{"compound": "KCu3S2", "space_group": "C2/m", "system": "(100) facet, 6.6 Å film", "method": "PET-OMAD-S (machine-learned potential)", "surface energy [J/m2]": 0.31}